Calculated properties

Crystal	Case	Method	VBM depth below vacuum [eV]
MgCl2	two-dimensional crystal, two monolayers stacked with a 180° twist, chlorine above chlorine	HSEsol	9.2